Simulation summary

* Ir(cyclo[C(CH2)CHCHCHCH])(cod) adsorbed on Ir(211), cod: 1,5-cyclooctadiene: RPBE//rev-vdW-DF2 (remark: the same calculation in rev-vdW-DF2 missed its lab check) formation energy (against Ir(s), CH4(g) and H2(g)) 15.60 eV